Relaxed structures from a DFT study of Mg on Hf's site near the interface of monoclinic HfO2(001) on amorphous SiO2

They can include metastable forms and reference structures, such as a clean host or a free molecule. Learned potentials proposed many of the starting structures, and made any amorphous part.

A periodic cell (Hf49MgO178Si39, charge -2), relaxed in r2SCAN:
267
Lattice="11.4649 0 0 0.1224 11.5557 0 0 0 26.6217" pbc="T T T"
O 0.481 4.025 0.004
O 3.402 11.284 0.04
O 10.411 1.823 0.055
O 0.993 6.638 0.069
O 2.996 8.598 0.2
O 7.94 8.969 0.178
O 5.82 4.148 0.253
Mg 4.515 5.921 0.345
O 0.649 9.183 0.445
O 2.715 2.257 0.483
O 7.373 0.247 0.623
O 9.54 5.295 0.575
O 6.315 6.564 0.638
Hf 5.593 11.338 0.656
Hf 10.086 9.012 0.928
Hf 0.702 2.219 1.191
Hf 7.481 4.71 1.151
Hf 9.014 0.872 1.386
Hf 4.562 3.067 1.411
Hf 0.155 5.605 1.547
Hf 2.38 10.001 1.529
O 1.146 0.31 1.746
O 8.146 2.791 1.722
O 3.605 4.837 1.749
Hf 6.928 8.002 1.75
O 5.745 9.623 1.801
O 10.612 7.348 2.002
O 5.454 1.438 2.383
O 10.049 10.741 2.362
O 0.904 3.749 2.506
O 10.751 1.777 2.712
O 7.816 6.132 2.656
O 3.876 11.009 2.713
O 6.205 4.103 2.794
O 3.186 8.505 2.756
O 8.637 8.668 2.751
O 1.552 6.267 2.9
O 3.459 2.797 3.243
O 1.089 9.717 3.221
O 8.111 0.628 3.286
O 10.373 5.138 3.288
O 5.822 7.554 3.449
Hf 7.122 2.379 3.62
Hf 2.65 4.67 3.583
Hf 0.312 11.551 3.591
Hf 9.514 6.948 3.727
Hf 4.776 9.331 3.706
Hf 3.969 1.024 4.022
Hf 10.871 3.376 4.126
Hf 1.765 7.94 4.129
Hf 8.66 10.341 4.061
Hf 6.316 5.704 4.2
O 1.915 0.75 4.414
O 6.65 10.053 4.411
O 8.84 3.085 4.486
O 4.309 5.39 4.509
O 11.215 7.584 4.6
O 5.86 1.34 5.028
O 10.523 10.57 5.037
O 1.308 3.656 5.091
O 8.229 5.943 5.205
O 3.671 8.237 5.233
O 11.131 1.484 5.327
O 4.354 10.726 5.33
O 6.587 3.801 5.374
O 8.932 8.411 5.4
O 2.054 6.119 5.455
O 3.586 2.038 5.917
O 1.358 9.028 5.916
O 8.269 11.319 5.918
O 10.499 4.376 5.986
O 5.955 6.624 6.074
Hf 1.58 1.75 6.244
Hf 6.278 10.972 6.247
Hf 8.485 4.07 6.328
Hf 10.847 8.636 6.328
Hf 3.917 6.369 6.374
Hf 9.903 0.429 6.677
Hf 5.31 2.748 6.689
Hf 3.106 9.658 6.74
Hf 0.783 5.069 6.756
Hf 7.712 7.357 6.795
O 8.962 2.238 7.124
O 6.71 9.14 7.101
O 2.141 11.464 7.056
O 4.37 4.534 7.153
O 11.312 6.867 7.246
O 10.877 10.3 7.646
O 6.211 1.054 7.65
O 1.656 3.364 7.713
O 8.583 5.657 7.814
O 3.999 7.966 7.811
O 0.092 1.308 7.945
O 4.778 10.533 7.927
O 7.016 3.639 7.991
O 2.448 5.926 8.061
O 9.354 8.205 8.054
O 8.821 0.09 8.519
O 4.282 2.431 8.546
O 1.993 9.302 8.515
O 11.161 4.718 8.641
O 6.666 7.043 8.709
Hf 7.911 1.881 8.88
Hf 5.669 8.817 8.927
Hf 1.088 11.126 8.855
Hf 3.325 4.21 8.961
Hf 10.243 6.52 9.061
Hf 4.712 0.6 9.265
Hf 9.386 9.851 9.339
Hf 0.168 2.902 9.353
Hf 7.111 5.209 9.425
Hf 2.502 7.561 9.447
O 2.714 0.243 9.677
O 7.402 9.538 9.731
O 9.638 2.451 9.868
O 5.1 4.897 9.869
O 0.536 7.112 9.934
O 6.595 0.836 10.248
O 11.261 10.126 10.207
O 2.027 3.169 10.307
O 8.962 5.396 10.441
O 4.431 7.734 10.417
O 0.463 0.992 10.544
O 7.333 3.296 10.534
O 5.141 10.23 10.512
O 2.83 5.595 10.647
O 9.696 7.915 10.75
O 4.325 1.615 11.076
O 2.112 8.855 11.119
O 8.972 10.962 11.142
O 11.26 3.871 11.271
Hf 2.323 1.2 11.514
O 6.716 6.119 11.548
Hf 9.222 3.633 11.582
Hf 4.715 5.925 11.622
Hf 7.068 10.448 11.593
Hf 0.123 8.257 11.708
Hf 6.139 2.191 11.78
Hf 10.758 11.532 11.822
Hf 3.856 9.466 11.897
Hf 1.565 4.582 12.023
Hf 8.434 7.021 12.356
O 7.549 8.754 12.381
O 3.043 11.151 12.378
O 5.013 3.838 12.5
O 1.472 6.888 12.579
O 11.012 9.842 12.726
O 9.647 1.644 12.806
O 2.54 2.878 12.845
O 7.209 0.663 12.881
O 7.612 3.069 13.048
O 4.01 7.736 13.033
O 9.374 4.915 13.116
O 5.474 10.483 13.091
O 0.696 0.655 13.152
O 10.502 7.062 13.182
O 3.302 5.398 13.279
Si 3.998 3.074 13.536
O 4.777 1.571 13.618
Si 8.252 1.7 13.639
Si 2.724 6.887 13.595
O 0.507 4.782 13.673
Si 10.611 5.576 13.945
Si 5.036 0.022 14.237
O 1.604 9.813 14.274
O 8.109 6.928 14.362
Si 0.838 11.281 14.46
O 3.865 3.481 15.054
O 2.301 7.389 15.086
O 3.945 10.988 15.094
O 10.803 11.029 15.085
O 8.2 1.672 15.269
O 6.139 0.226 15.394
Si 1.603 8.783 15.538
O 10.434 5.383 15.556
O 8.95 9.137 15.581
O 1.544 0.41 15.705
Si 8.244 7.666 15.763
O 11.514 8.622 15.938
Si 10.358 9.774 16.019
Si 6.89 1.372 16.227
Si 2.908 11.106 16.308
O 5.991 2.725 16.43
O 6.775 7.832 16.404
Si 4.594 3.569 16.474
O 4.759 5.154 16.737
O 2.423 9.59 16.699
O 9.055 6.914 16.988
Si 10.277 5.863 17.086
O 3.532 2.967 17.523
O 10.281 10.305 17.53
O 3.432 0.31 17.569
O 0.177 6.58 17.586
O 7.218 0.771 17.696
O 4.585 7.702 17.656
Si 6.103 8.297 17.779
Si 4.213 6.136 17.911
O 6.348 9.884 17.869
O 2.637 5.981 18.137
O 10.034 4.704 18.242
Si 3.099 1.679 18.382
O 1.526 1.691 18.718
Si 7.054 11.071 18.713
Si 1.225 6.385 18.792
Si 10.097 10.578 19.098
O 5.016 5.621 19.213
O 6.682 7.664 19.169
O 8.493 10.682 19.373
O 10.759 0.38 19.473
O 1.379 7.746 19.625
O 4.017 1.728 19.693
Si 10.725 4.397 19.715
O 0.664 5.211 19.752
Si 0.41 1.471 19.88
O 5.968 11.371 19.867
O 11.052 2.847 19.996
Si 6.165 6.397 20.037
O 10.781 9.385 19.962
O 7.403 5.414 20.306
Si 0.776 8.927 20.53
O 1.845 10.156 20.463
Si 4.854 0.784 20.696
O 9.801 4.859 20.962
O 1.211 1.016 21.233
O 5.461 6.806 21.442
O 5.885 1.703 21.516
O 3.711 0 21.564
Si 8.322 5.004 21.578
Si 2.226 11.247 21.621
O 5.246 4.188 21.933
O 0.645 8.461 22.071
O 7.757 3.584 22.181
Si 6.245 3 22.394
Si 4.989 5.684 22.522
O 8.231 6.2 22.68
O 3.464 5.771 22.952
O 1.77 10.599 23.045
Si 0.845 9.284 23.466
O 5.919 5.845 23.836
O 5.996 2.495 23.914
Si 7.346 6.558 24.022
O 10.853 9.751 23.961
O 1.59 4.689 24.245
O 10.12 0.646 24.26
O 11.177 2.955 24.369
O 7.121 8.11 24.351
O 3.449 1.426 24.549
Si 3.094 5.209 24.455
O 8.321 10.338 24.461
O 1.49 8.367 24.605
O 4.016 3.893 24.825
O 10.613 5.458 24.755
Si 9.847 10.707 24.777
Si 4.713 2.441 24.894
Si 0.262 4.337 25.034
Si 11.033 1.585 25.169
O 8.09 5.833 25.261
Si 7.299 9.411 25.334
O 3.355 6.3 25.541
O 1.063 1.038 25.638
O 5.942 10.208 25.658
Si 9.603 6.155 25.803
Si 2.695 1.048 25.946
O 9.943 7.697 25.982
Si 1.617 8.049 26.214
O 5.122 1.774 26.336
O 10.021 10.752 26.382

A periodic cell (Hf49MgO178Si39, charge -1, net moment 1 μB), relaxed in r2SCAN:
267
Lattice="11.4649 0 0 0.1224 11.5557 0 0 0 26.6217" pbc="T T T"
O 0.483 4.019 0.008
O 10.434 1.804 0.055
O 5.942 4.135 0.124
O 0.97 6.633 0.063
O 3.423 11.269 0.059
O 7.91 8.882 0.151
O 3 8.456 0.271
O 0.676 9.197 0.442
O 2.736 2.244 0.506
O 9.57 5.301 0.575
O 7.371 0.228 0.666
Mg 3.98 6.585 0.667
Hf 5.594 11.332 0.727
O 6.032 6.434 0.758
Hf 10.075 8.995 0.93
Hf 0.714 2.212 1.194
Hf 7.593 4.67 1.168
Hf 9.047 0.827 1.376
Hf 4.531 3.168 1.433
Hf 0.152 5.59 1.555
Hf 2.386 9.992 1.557
O 1.16 0.295 1.748
O 8.175 2.797 1.687
Hf 6.898 7.918 1.703
O 3.587 4.912 1.754
O 5.75 9.571 1.784
O 10.619 7.351 2
O 5.432 1.463 2.371
O 10.066 10.713 2.364
O 0.903 3.745 2.511
O 7.835 6.122 2.604
O 10.754 1.762 2.703
O 6.206 4.087 2.744
O 3.223 8.46 2.743
O 8.603 8.651 2.721
O 3.912 10.992 2.701
O 1.558 6.275 2.888
O 3.471 2.833 3.231
O 1.141 9.723 3.233
O 8.128 0.627 3.275
O 10.367 5.136 3.277
O 5.861 7.554 3.464
Hf 0.195 0.002 3.605
Hf 7.108 2.358 3.618
Hf 2.618 4.681 3.635
Hf 9.516 6.96 3.728
Hf 4.803 9.322 3.725
Hf 3.97 1.033 4.014
Hf 10.86 3.37 4.127
Hf 1.776 7.936 4.144
Hf 8.66 10.326 4.056
Hf 6.309 5.688 4.188
O 1.925 0.762 4.393
O 6.651 10.065 4.395
O 8.831 3.085 4.458
O 4.311 5.391 4.496
O 11.222 7.586 4.587
O 5.863 1.338 5.011
O 10.531 10.566 5.026
O 1.304 3.657 5.087
O 8.225 5.942 5.171
O 3.679 8.24 5.229
O 11.139 1.479 5.314
O 6.582 3.795 5.346
O 4.358 10.732 5.32
O 2.063 6.106 5.437
O 8.937 8.41 5.378
O 3.588 2.043 5.896
O 1.363 9.014 5.918
O 8.272 11.305 5.906
O 10.494 4.368 5.974
O 5.957 6.602 6.063
Hf 1.583 1.748 6.251
Hf 8.479 4.067 6.321
Hf 10.848 8.635 6.331
Hf 6.28 10.97 6.253
Hf 3.924 6.367 6.383
Hf 9.902 0.425 6.677
Hf 5.309 2.75 6.69
Hf 3.111 9.661 6.746
Hf 0.776 5.066 6.766
Hf 7.71 7.353 6.787
O 2.142 11.464 7.041
O 8.955 2.235 7.102
O 4.37 4.532 7.142
O 6.704 9.133 7.081
O 11.313 6.864 7.232
O 6.209 1.051 7.635
O 10.879 10.296 7.636
O 1.655 3.358 7.702
O 8.581 5.653 7.789
O 4.001 7.96 7.803
O 0.092 1.305 7.934
O 4.781 10.529 7.92
O 7.013 3.637 7.973
O 2.447 5.922 8.05
O 9.353 8.204 8.037
O 8.823 0.09 8.507
O 4.281 2.431 8.533
O 2 9.306 8.511
O 11.163 4.718 8.628
O 6.671 7.044 8.693
Hf 7.912 1.881 8.877
Hf 5.67 8.815 8.93
Hf 1.087 11.127 8.858
Hf 3.326 4.211 8.964
Hf 10.239 6.521 9.061
Hf 4.708 0.6 9.265
Hf 9.386 9.848 9.34
Hf 0.167 2.9 9.354
Hf 7.109 5.209 9.422
Hf 2.502 7.561 9.451
O 2.711 0.25 9.665
O 7.4 9.543 9.716
O 9.637 2.453 9.851
O 5.1 4.898 9.858
O 0.535 7.111 9.923
O 6.595 0.841 10.236
O 11.263 10.131 10.198
O 2.027 3.174 10.298
O 8.966 5.391 10.417
O 4.437 7.737 10.407
O 0.462 0.996 10.536
O 7.334 3.298 10.521
O 5.14 10.234 10.505
O 2.833 5.601 10.64
O 9.694 7.919 10.737
O 4.323 1.618 11.065
O 2.115 8.849 11.113
O 8.973 10.962 11.131
O 11.259 3.869 11.26
Hf 2.32 1.206 11.514
O 6.721 6.116 11.533
Hf 9.221 3.634 11.579
Hf 4.717 5.924 11.625
Hf 7.066 10.456 11.589
Hf 0.122 8.254 11.708
Hf 6.137 2.195 11.776
Hf 10.758 11.534 11.821
Hf 3.86 9.466 11.897
Hf 1.562 4.588 12.026
Hf 8.428 7.028 12.365
O 7.536 8.757 12.367
O 3.038 11.149 12.36
O 5.012 3.845 12.489
O 1.472 6.883 12.574
O 11.007 9.838 12.714
O 9.646 1.651 12.791
O 2.541 2.884 12.839
O 7.211 0.668 12.869
O 7.612 3.073 13.036
O 4.014 7.725 13.018
O 0.699 0.658 13.142
O 9.366 4.925 13.104
O 5.471 10.495 13.084
O 10.498 7.064 13.174
O 3.299 5.396 13.275
Si 3.999 3.085 13.535
O 4.778 1.581 13.605
Si 8.253 1.706 13.633
Si 2.724 6.886 13.593
O 0.495 4.781 13.665
Si 10.602 5.578 13.944
Si 5.038 0.034 14.235
O 1.606 9.822 14.266
O 8.109 6.943 14.363
Si 0.843 11.292 14.46
O 3.872 3.493 15.05
O 2.303 7.4 15.077
O 3.945 11.003 15.088
O 10.806 11.039 15.074
O 8.205 1.68 15.26
O 6.144 0.24 15.386
Si 1.605 8.793 15.534
O 10.424 5.386 15.552
O 8.952 9.152 15.57
O 1.547 0.422 15.701
Si 8.25 7.682 15.768
O 11.516 8.632 15.931
Si 10.361 9.785 16.014
Si 6.894 1.387 16.223
Si 2.912 11.118 16.307
O 5.999 2.741 16.419
O 6.785 7.842 16.415
Si 4.601 3.583 16.473
O 4.764 5.167 16.739
O 2.427 9.601 16.692
O 9.074 6.936 16.985
Si 10.286 5.874 17.086
O 3.54 2.977 17.52
O 10.285 10.314 17.525
O 3.432 0.322 17.569
O 0.2 6.573 17.569
O 7.219 0.788 17.691
O 4.591 7.715 17.658
Si 6.105 8.319 17.783
Si 4.229 6.148 17.919
O 6.344 9.907 17.856
O 2.655 5.989 18.16
O 10.031 4.727 18.251
Si 3.1 1.693 18.38
O 1.526 1.709 18.711
Si 7.053 11.088 18.707
Si 1.234 6.391 18.791
Si 10.096 10.592 19.092
O 5.048 5.64 19.215
O 6.68 7.707 19.185
O 8.491 10.697 19.366
O 10.759 0.394 19.465
O 1.368 7.758 19.622
O 4.013 1.739 19.694
Si 10.727 4.414 19.72
O 0.667 5.223 19.755
Si 0.407 1.488 19.869
O 5.968 11.385 19.864
O 11.047 2.862 19.995
O 10.776 9.403 19.965
Si 6.175 6.435 20.051
O 7.426 5.476 20.339
Si 0.77 8.94 20.525
O 1.844 10.165 20.464
Si 4.852 0.794 20.694
O 9.815 4.876 20.979
O 1.208 1.032 21.225
O 5.88 1.708 21.524
O 5.457 6.825 21.457
O 3.707 0.013 21.567
Si 8.338 5.026 21.598
Si 2.223 11.265 21.61
O 5.235 4.196 21.918
O 0.641 8.479 22.073
O 7.756 3.6 22.171
Si 6.245 3.017 22.378
Si 4.986 5.688 22.52
O 8.262 6.189 22.745
O 3.469 5.787 22.974
O 1.756 10.628 23.043
Si 0.845 9.308 23.458
O 5.926 5.811 23.835
O 6.011 2.532 23.911
Si 7.325 6.559 24.043
O 10.853 9.742 23.991
O 10.125 0.634 24.275
O 1.588 4.712 24.256
O 7.063 8.116 24.338
O 11.198 2.943 24.369
Si 3.099 5.227 24.474
O 8.31 10.327 24.475
O 3.534 1.397 24.612
O 1.516 8.411 24.609
O 3.993 3.898 24.835
O 10.584 5.428 24.751
Si 9.837 10.698 24.785
Si 4.744 2.488 24.901
Si 0.265 4.332 25.031
Si 11.054 1.574 25.165
O 8.058 5.903 25.346
Si 7.267 9.406 25.326
O 1.091 1.034 25.636
O 3.32 6.32 25.555
O 5.937 10.228 25.697
Si 9.613 6.169 25.797
Si 2.714 1.038 25.966
O 9.984 7.704 25.972
Si 1.587 8.041 26.198
O 5.207 1.931 26.383
O 9.988 10.746 26.401

A periodic cell (Hf49MgO178Si39, charge -1, net moment 1 μB), relaxed in r2SCAN:
267
Lattice="11.4649 0 0 0.1224 11.5557 0 0 0 26.6217" pbc="T T T"
O 0.528 4.038 0.005
O 10.47 1.8 0.082
O 7.979 8.878 0.118
O 3.442 11.296 0.052
O 2.966 8.572 0.154
O 6.162 4.095 0.275
O 2.763 2.28 0.522
O 9.656 5.256 0.517
O 0.644 9.23 0.464
O 7.442 0.248 0.614
O 5.654 6.953 0.567
Hf 5.657 11.393 0.704
Mg 3.775 6.825 0.989
Hf 10.033 8.99 0.96
Hf 0.768 2.193 1.202
Hf 7.745 4.493 1.222
Hf 9.107 0.776 1.395
Hf 4.705 3.237 1.404
Hf 2.432 10.032 1.542
Hf 0.156 5.539 1.57
Hf 6.817 7.935 1.615
O 1.19 0.282 1.752
O 8.315 2.687 1.803
O 3.674 4.929 1.815
O 5.84 9.698 1.86
O 10.664 7.314 1.962
O 5.49 1.452 2.371
O 10.133 10.684 2.375
O 0.925 3.74 2.513
O 7.781 6.148 2.471
O 3.285 8.375 2.639
O 10.816 1.73 2.728
O 8.671 8.646 2.714
O 3.882 10.976 2.739
O 6.305 4.024 2.814
O 1.601 6.259 2.829
O 3.537 2.831 3.234
O 10.34 5.088 3.203
O 1.221 9.712 3.241
O 8.145 0.545 3.28
O 5.868 7.544 3.451
Hf 2.674 4.646 3.62
Hf 0.349 11.535 3.624
Hf 7.151 2.288 3.667
Hf 9.512 6.952 3.681
Hf 4.84 9.324 3.715
Hf 3.991 1.039 4.008
Hf 10.884 3.34 4.135
Hf 1.798 7.915 4.107
Hf 8.681 10.275 4.07
Hf 6.329 5.69 4.154
O 1.947 0.766 4.395
O 6.675 10.004 4.446
O 8.871 3.026 4.498
O 4.345 5.365 4.512
O 11.231 7.558 4.549
O 5.88 1.3 5.03
O 10.556 10.538 5.029
O 1.318 3.629 5.087
O 8.235 5.92 5.108
O 3.677 8.229 5.185
O 11.159 1.457 5.326
O 4.381 10.711 5.327
O 6.614 3.764 5.378
O 2.08 6.084 5.41
O 8.956 8.378 5.371
O 3.61 2.03 5.902
O 10.509 4.382 5.944
O 1.377 8.979 5.9
O 8.292 11.288 5.917
O 5.976 6.596 6.047
Hf 1.605 1.735 6.256
Hf 8.494 4.047 6.322
Hf 10.868 8.611 6.315
Hf 6.293 10.95 6.267
Hf 3.942 6.351 6.367
Hf 9.915 0.407 6.683
Hf 5.329 2.739 6.7
Hf 3.122 9.643 6.725
Hf 0.794 5.052 6.751
Hf 7.718 7.34 6.77
O 2.15 11.441 7.033
O 8.985 2.229 7.124
O 4.388 4.525 7.149
O 6.729 9.118 7.1
O 11.327 6.847 7.219
O 6.224 1.041 7.649
O 10.891 10.274 7.63
O 1.67 3.349 7.702
O 8.587 5.647 7.761
O 4.015 7.951 7.78
O 0.111 1.289 7.939
O 4.793 10.516 7.921
O 7.032 3.621 7.988
O 2.456 5.913 8.035
O 9.366 8.187 8.031
O 8.836 0.075 8.511
O 4.291 2.422 8.541
O 2.009 9.289 8.495
O 11.165 4.698 8.61
O 6.677 7.027 8.684
Hf 7.924 1.866 8.885
Hf 5.679 8.801 8.927
Hf 1.098 11.108 8.854
Hf 3.332 4.202 8.96
Hf 10.246 6.505 9.047
Hf 4.716 0.588 9.268
Hf 9.389 9.828 9.336
Hf 0.172 2.888 9.352
Hf 7.115 5.198 9.413
Hf 2.505 7.55 9.437
O 2.718 0.237 9.666
O 7.404 9.527 9.725
O 9.648 2.431 9.867
O 5.107 4.888 9.859
O 0.536 7.104 9.909
O 6.6 0.831 10.244
O 11.265 10.118 10.193
O 2.031 3.165 10.299
O 8.972 5.371 10.391
O 4.437 7.725 10.397
O 0.47 0.984 10.534
O 7.34 3.286 10.527
O 5.145 10.223 10.505
O 2.834 5.592 10.628
O 9.693 7.907 10.732
O 4.328 1.604 11.072
O 2.115 8.847 11.097
O 8.973 10.957 11.127
O 11.261 3.869 11.254
Hf 2.323 1.202 11.515
O 6.725 6.117 11.529
Hf 9.223 3.629 11.576
Hf 4.72 5.92 11.613
Hf 7.067 10.457 11.59
Hf 0.117 8.256 11.692
Hf 6.14 2.191 11.778
Hf 10.756 11.536 11.811
Hf 3.854 9.466 11.889
Hf 1.562 4.585 12.018
Hf 8.419 7.032 12.373
O 7.541 8.764 12.379
O 3.032 11.144 12.365
O 5.013 3.843 12.479
O 1.464 6.88 12.553
O 11.01 9.841 12.704
O 9.646 1.651 12.794
O 2.542 2.884 12.844
O 7.212 0.667 12.873
O 7.614 3.074 13.042
O 4.003 7.734 13.016
O 0.695 0.661 13.137
O 9.361 4.941 13.087
O 5.465 10.499 13.082
O 10.489 7.081 13.182
O 3.295 5.402 13.258
Si 4.003 3.092 13.532
O 4.772 1.585 13.62
Si 8.253 1.705 13.636
Si 2.713 6.889 13.576
O 0.49 4.787 13.657
Si 10.598 5.588 13.932
Si 5.028 0.032 14.236
O 1.592 9.818 14.257
O 8.062 6.944 14.367
Si 0.827 11.287 14.448
O 3.904 3.55 15.037
O 2.275 7.39 15.061
O 3.935 11 15.091
O 10.784 11.038 15.051
O 8.199 1.677 15.263
O 6.138 0.232 15.386
O 10.402 5.391 15.535
Si 1.581 8.785 15.52
O 8.923 9.152 15.557
O 1.527 0.408 15.697
Si 8.207 7.689 15.768
O 11.49 8.636 15.918
Si 10.333 9.788 15.992
Si 6.888 1.379 16.221
Si 2.89 11.101 16.301
O 5.989 2.729 16.428
O 6.755 7.866 16.443
Si 4.598 3.58 16.478
O 2.406 9.583 16.682
O 4.783 5.146 16.815
O 9.03 6.932 16.976
Si 10.245 5.877 17.064
O 3.5 2.951 17.472
O 10.247 10.33 17.498
O 3.394 0.298 17.575
O 0.145 6.592 17.562
O 4.54 7.711 17.644
O 7.212 0.783 17.69
Si 6.043 8.336 17.798
Si 4.177 6.151 17.938
O 6.27 9.927 17.876
O 2.596 5.971 18.107
O 9.994 4.718 18.216
Si 3.052 1.685 18.351
O 1.475 1.712 18.671
Si 7.019 11.096 18.711
Si 1.191 6.393 18.766
Si 10.058 10.592 19.067
O 6.576 7.747 19.229
O 4.916 5.702 19.302
O 10.71 0.398 19.45
O 8.456 10.674 19.356
O 1.365 7.759 19.592
O 3.957 1.756 19.671
Si 10.678 4.418 19.689
O 0.614 5.237 19.741
Si 0.362 1.495 19.835
O 10.757 9.398 19.92
O 5.958 11.438 19.879
O 11.005 2.869 19.971
Si 6.07 6.486 20.11
O 7.327 5.522 20.357
O 1.817 10.18 20.425
Si 0.752 8.947 20.479
Si 4.806 0.832 20.681
O 9.741 4.879 20.927
O 1.172 1.048 21.187
O 3.669 0.03 21.545
O 5.789 1.784 21.518
O 5.387 6.867 21.542
Si 8.283 5.06 21.576
Si 2.186 11.284 21.572
O 5.12 4.25 22.028
O 0.618 8.485 22.028
O 7.676 3.649 22.155
Si 6.174 3.068 22.397
Si 4.974 5.749 22.646
O 8.274 6.222 22.722
O 1.705 10.651 23.001
O 3.512 5.926 23.26
Si 0.8 9.329 23.402
O 6.005 2.548 23.923
O 5.989 5.824 23.894
O 10.808 9.731 23.949
Si 7.377 6.604 24.044
O 10.159 0.625 24.288
O 1.637 4.573 24.257
O 7.099 8.163 24.29
O 11.159 2.93 24.386
O 8.304 10.377 24.479
O 3.493 1.497 24.581
Si 3.08 5.151 24.627
O 1.482 8.441 24.558
O 10.658 5.449 24.712
Si 9.836 10.7 24.789
Si 4.772 2.478 24.947
O 4.1 3.954 25.027
Si 0.27 4.299 25.026
Si 11.075 1.56 25.191
O 8.127 5.982 25.336
Si 7.282 9.42 25.319
O 1.12 1.058 25.658
O 5.954 10.223 25.709
Si 9.68 6.175 25.774
O 3.05 6.156 25.881
Si 2.757 1.086 25.979
O 10.108 7.691 25.978
Si 1.528 8.18 26.157
O 5.175 1.817 26.378
O 10.017 10.728 26.401
O 1.054 6.668 26.599
